Calculated properties

KO₈OsP₂ (space group R3̄) by r2SCAN meta-GGA => volume per atom 13.9 Å³ per atom
NaFeBr4 (space group Pnma) by r2SCAN+U+rVV10 => largest sphere-integrated spin magnetic moment 3.88 Bohr magnetons, E(best non-AM order) − E(best AM order) -7.2 meV per magnetic atom
silver iron palladium oxide Ag₃FePd₃O₈ (space group C2/m) by r2SCAN+U => 4d-projected electron count per Ag site in the occupied bands 9.7, occupied Ag 4d band center relative to the Fermi level -4.12 eV, 3d-projected electron count per Fe site in the occupied bands 5.7, occupied Fe 3d band center relative to the Fermi level -7.21 eV, 4d-projected electron count per Pd site in the occupied bands 8.1, occupied Pd 4d band center relative to the Fermi level -4.41 eV
copper silicide Cu₂Si (space group Immm) by r2SCAN meta-GGA => imaginary dielectric function ε2 (interband only) at 0.5 eV 82, imaginary dielectric function ε2 (interband only) at 0.75 eV 69, imaginary dielectric function ε2 (interband only) at 1 eV 49, imaginary dielectric function ε2 (interband only) at 1.25 eV 30, imaginary dielectric function ε2 (interband only) at 1.5 eV 19, imaginary dielectric function ε2 (interband only) at 2 eV 14
thulium molybdenum selenide TmMo₆Se₈ (space group R3̄) by r2SCAN meta-GGA (remark: 4f levels left out) => calculated bandgap energy 0.00 eV; vs experiment: band gap 0 eV (Chevrel phase, rhombohedral, a metal, no gap)
Hf₂N₂O (space group P1) by r2SCAN shifted to the HSE06 gap => optical absorption edge at 1 μm⁻¹ (direct transitions only) 3.79 eV, calculated optical absorption onset relative to Eg 0.66 eV, optical absorption edge at 10 μm⁻¹ (direct transitions only) 4.18 eV, optical absorption coefficient for vertical transitions at a wavelength of 589 nm 0.00 per μm, photovoltaic efficiency limit of a 0.5 μm film from direct optical transitions 0.9 %
KAgSn2Cl6 (space group P1) by HSE06 hybrid DFT => calculated min. direct gap 3.77 eV, calculated band gap with SOC 3.66 eV, calculated lowest direct energy gap with spin–orbit effects 3.71 eV
ScAg₈Zn₄ intermetallic (space group I4/mmm) by r2SCAN meta-GGA => ⟨ε2^inter⟩ (800–2500 nm) 49